First-principles data

compound, space group, expt., functional, remark, result
tetragonal Fr2AsOF5, "I4mm, tetragonal", -, GGA-PBEsol, -, G_VRH 5.68 GPa; aggregate Young's modulus Y (VRH) 15.29 GPa; elastic stiffness coefficient c11 24.08 GPa; elastic stiffness coefficient c12 12.82 GPa; elastic stiffness coefficient c13 13.01 GPa; elastic stiffness coefficient c33 24.18 GPa
GaNbO4, Cmcm, -, PET-MAD-S 1.6 (machine-learned potential), -, G_VRH 46.66 GPa; aggregate Young's modulus Y (VRH) 120.2 GPa; ν (Hill average) 0.288; v_L (polycrystal) 5.598 km s⁻¹; isotropic aggregate V_S 3.052 km s⁻¹; elastic Debye temperature θ_D 436.4 K
monoclinic La2NSeF, "C2/m, monoclinic", -, GGA-PBEsol, -, G_VRH 30.32 GPa; aggregate Young's modulus Y (VRH) 78.40 GPa; ν (Hill average) 0.293; v_L (polycrystal) 4.141 km s⁻¹; isotropic aggregate V_S 2.241 km s⁻¹; elastic Debye temperature θ_D 268.0 K
Nb6RuIr, Pm-3, -, PET-OMAD-S (machine-learned potential), -, G_VRH 79.60 GPa; aggregate Young's modulus Y (VRH) 210.7 GPa; highest phonon frequency at q = 0 for the cell used in the calculation 275.5 cm^-1; alloy formation enthalpy from the Pm-3n parent compounds Nb3Ir and Nb3Ru -2.597 meV per atom; ν (Hill average) 0.323; v_L (polycrystal) 5.368 km s⁻¹
cubic Au3VTe4, "P-43m, cubic", -, vdW-DF, -, G_VRH 10.22 GPa; aggregate Young's modulus Y (VRH) 27.45 GPa; elastic stiffness coefficient c11 40.83 GPa; elastic stiffness coefficient c12 23.23 GPa; elastic stiffness coefficient c44 11.29 GPa
IrPtGe, P-62m, -, SevenNet-l3i5 (machine-learned potential), -, G_VRH 32.46 GPa; aggregate Young's modulus Y (VRH) 92.68 GPa; elastic stiffness coefficient c11 275.1 GPa; elastic stiffness coefficient c12 203.6 GPa; elastic stiffness coefficient c13 192.8 GPa; elastic stiffness coefficient c33 221.2 GPa
tetragonal ordered Mg0.5Cd0.5SnP2, "I-4, tetragonal", -, PET-OMAD-S (machine-learned potential), -, G_VRH 28.17 GPa; aggregate Young's modulus Y (VRH) 72.98 GPa; highest phonon frequency at q = 0 for the cell used in the calculation 359.6 cm^-1; alloy formation enthalpy from the I-42d parent compounds CdSnP2 and MgSnP2 0.023 meV per atom; ν (Hill average) 0.295; v_L (polycrystal) 4.835 km s⁻¹
orthorhombic ordered Zn0.25Cd0.25Hg0.5Se0.25Te0.75, "Pmm2, orthorhombic", -, PET-OMat-S (machine-learned potential), -, G_VRH 15.21 GPa; aggregate Young's modulus Y (VRH) 40.11 GPa; highest phonon frequency at q = 0 for the cell used in the calculation 165.0 cm^-1; alloy formation enthalpy from the Pmm2 parent compounds Cd2Hg2SeTe3 and Zn2Hg2SeTe3 7.249 meV per atom; ν (Hill average) 0.319; v_L (polycrystal) 2.961 km s⁻¹
tetragonal Au4Cu, "I4/mmm, tetragonal", -, EAM (force field), -, G_VRH 31.95 GPa; aggregate Young's modulus Y (VRH) 89.66 GPa; elastic stiffness coefficient c11 208.4 GPa; elastic stiffness coefficient c12 118.3 GPa; elastic stiffness coefficient c13 144.0 GPa; elastic stiffness coefficient c33 163.0 GPa
InGa4As5, Imm2, -, GGA-PBEsol, -, G_VRH 38.80 GPa; aggregate Young's modulus Y (VRH) 97.27 GPa; ν (Hill average) 0.253; empirical Vickers hardness estimate 5.859 GPa; v_L (polycrystal) 4.670 km s⁻¹; isotropic aggregate V_S 2.684 km s⁻¹
tetragonal K3TaO8, "I-42m, tetragonal", -, GGA-PBEsol, -, G_VRH 15.85 GPa; aggregate Young's modulus Y (VRH) 41.29 GPa; elastic stiffness coefficient c11 85.46 GPa; elastic stiffness coefficient c12 27.17 GPa; elastic stiffness coefficient c13 15.79 GPa
tetragonal HfTi4ZrN6, "P4/mmm, tetragonal", -, PET-OMAD-S (machine-learned potential), -, G_VRH 149.8 GPa; aggregate Young's modulus Y (VRH) 374.4 GPa; elastic stiffness coefficient c11 455.2 GPa; elastic stiffness coefficient c12 211.0 GPa; elastic stiffness coefficient c13 99.83 GPa; elastic stiffness coefficient c33 512.6 GPa
Sn3Ge2, Imm2, -, GFN1-xTB (tight binding), -, G_VRH 18.39 GPa; aggregate Young's modulus Y (VRH) 50.34 GPa; ν (Hill average) 0.369; empirical Vickers hardness estimate 2.776 GPa; v_L (polycrystal) 3.954 km s⁻¹; isotropic aggregate V_S 1.802 km s⁻¹
orthorhombic CsKPdCl4, "Pmmm, orthorhombic", -, PET-MAD-S 1.6 (machine-learned potential), -, G_VRH 7.74 GPa; aggregate Young's modulus Y (VRH) 19.57 GPa; ν (Hill average) 0.264; v_L (polycrystal) 2.834 km s⁻¹; isotropic aggregate V_S 1.604 km s⁻¹; elastic Debye temperature θ_D 165.3 K
rhombohedral Ag2CaSnCl6, "R3, rhombohedral", -, GGA-PBEsol, -, G_VRH 6.23 GPa; aggregate Young's modulus Y (VRH) 17.74 GPa; elastic stiffness coefficient c11 47.10 GPa; elastic stiffness coefficient c12 34.89 GPa; elastic stiffness coefficient c13 35.04 GPa
triclinic BeCu2SnSeS3, "P1, triclinic", -, SevenNet-0 (machine-learned potential), -, G_VRH 24.64 GPa; aggregate Young's modulus Y (VRH) 66.18 GPa; highest phonon frequency at q = 0 for the cell used in the calculation 513.0 cm^-1; alloy formation enthalpy from the I-4 parent compounds BeCu2SnSe4 and BeCu2SnS4 6.420 meV per atom; ν (Hill average) 0.343; v_L (polycrystal) 4.745 km s⁻¹
monoclinic ZrTiVSi6, "Cm, monoclinic", -, PET-OMAD-S (machine-learned potential), doubtful: it relaxed to a cell whose proportions differ from the given one's by over 8%, G_VRH 40.19 GPa; aggregate Young's modulus Y (VRH) 109.7 GPa; ν (Hill average) 0.364; v_L (polycrystal) 6.386 km s⁻¹; isotropic aggregate V_S 2.951 km s⁻¹; elastic Debye temperature θ_D 407.4 K
rhombohedral ordered Cd0.8Mg0.2Te, "R-3m, rhombohedral", -, PET-OMAD-S (machine-learned potential), -, G_VRH 22.65 GPa; aggregate Young's modulus Y (VRH) 59.10 GPa; elastic stiffness coefficient c11 79.39 GPa; elastic stiffness coefficient c12 32.14 GPa; elastic stiffness coefficient c13 39.85 GPa; elastic stiffness coefficient c33 71.04 GPa
hexagonal ordered Mg2PtSn0.5Ge0.5, "P-6m2, hexagonal", -, PET-MAD-S 1.6 (machine-learned potential), -, G_VRH 42.21 GPa; aggregate Young's modulus Y (VRH) 109.4 GPa; elastic stiffness coefficient c11 173.9 GPa; elastic stiffness coefficient c12 103.9 GPa; elastic stiffness coefficient c13 31.34 GPa; elastic stiffness coefficient c33 145.8 GPa
D1a MoNi4, -, "Ni0.8Mo0.2 (alloy, Fm-3m): Young's modulus = 189 GPa (film, electrodeposited, 29 wt% Mo, about 6 nm grains, nanoindentation)", PET-OMAD-S (machine-learned potential), -, G_VRH 92.99 GPa; aggregate Young's modulus Y (VRH) 245.9 GPa; elastic stiffness coefficient c11 327.1 GPa; elastic stiffness coefficient c12 168.2 GPa; elastic stiffness coefficient c13 193.1 GPa; elastic stiffness coefficient c33 309.1 GPa
Ta2Ni3Ir, R-3m, -, SevenNet-l3i5 (machine-learned potential), -, G_VRH 69.06 GPa; aggregate Young's modulus Y (VRH) 189.1 GPa; elastic stiffness coefficient c11 399.1 GPa; elastic stiffness coefficient c12 223.9 GPa; elastic stiffness coefficient c13 204.6 GPa; elastic stiffness coefficient c33 230.4 GPa
rhombohedral ordered Cs1.5Li1.5Sb, "R-3m, rhombohedral", -, GGA-PBEsol, -, G_VRH 4.90 GPa; aggregate Young's modulus Y (VRH) 13.08 GPa; elastic stiffness coefficient c11 22.46 GPa; elastic stiffness coefficient c12 8.39 GPa; elastic stiffness coefficient c13 8.94 GPa
hexagonal Sc2GeTe, "P6_3/mmc, hexagonal", -, PET-OMat-S (machine-learned potential), -, G_VRH 39.31 GPa; aggregate Young's modulus Y (VRH) 98.09 GPa; elastic stiffness coefficient c11 104.7 GPa; elastic stiffness coefficient c12 39.43 GPa; elastic stiffness coefficient c13 46.79 GPa; elastic stiffness coefficient c33 108.2 GPa
monoclinic ZnCdInPN4, "Pc, monoclinic", -, GGA-PBEsol, -, G_VRH 71.61 GPa; aggregate Young's modulus Y (VRH) 187.5 GPa; highest phonon frequency at q = 0 for the cell used in the calculation 883.6 cm^-1; alloy formation enthalpy from the Pmn21 parent compounds Zn2InPN4 and Cd2InPN4 7.691 meV per atom; ν (Hill average) 0.309; v_L (polycrystal) 6.362 km s⁻¹